Simulation summary

Q: What does PBEsol on HSE06 geometries give for the As_N–Fe_Ga pair in wurtzite gallium mononitride (#186) (charge 0, spin 5/2, about C3v symmetry, nucleus: Ga with 3 N at 1.93 to 1.94 Å and 1 As at 2.27 Å, 3.8 Å from the atom with the most spin, mean of 3 alike)?
A: The C_Q(⁶⁹Ga) is 6.49 MHz and the site spin magnetisation (Voronoi-cell integration) is 0.033 electrons.